Calculated properties

## K2PdSe2 [Immm]
r2SCAN and r2SCAN+rVV10 results
maximum polar-mode LO frequency ω_LO: 248 cm-1

## BaSrAuSb [F-43m], electrons
r2SCAN + SOC results
remark: The undoped crystal's own electrons and holes change the coefficient by 10 μV/K or more up to 10¹⁹ per cm³ at 900 K, and the second set's often at heavier doping and lower temperature too. Those values hang on the gap, and on giving electrons and holes the same relaxation time. r2SCAN usually makes a gap too narrow. HSE06 gives these bands a gap of 0.85 eV
Seebeck coefficient α for a doping density of 1e+18/cm³ at 600 K: -606 μV/K
Seebeck coefficient α for a doping density of 1e+19/cm³ at 600 K: -412 μV/K
Seebeck coefficient α for a doping density of 1e+20/cm³ at 600 K: -227 μV/K
Seebeck coefficient α for a doping density of 1e+21/cm³ at 600 K: -96 μV/K

## alpha-SrGeO3
r2SCAN results
peak center of the strongest Raman line: 807 cm-1
area fraction of the most intense Raman line in per cent: 32
Raman scattering efficiency of the most intense mode: 95 ×10⁻⁹ per cm per sr
Raman scattering efficiency dS/dΩ summed over all modes: 300 ×10⁻⁹ per cm per sr
average ion-clamped dielectric constant: 2.88

## Ir4Si5 [P21/m], at 600 K
r2SCAN results
remark: metallic, and in good metals electrons carry most of the heat; by r2SCAN, their part is 24 W/(m K) at 300 K; the lattice part leaves out scattering by electrons, so may be too high
intragranular κ_lat along the a axis (grain size 100 nm): 3.1 W/mK
κ_L ∥ b (within one 100 nm grain): 2.7 W/mK
phonon thermal conductivity in the c direction inside one 100 nm grain: 2.8 W/mK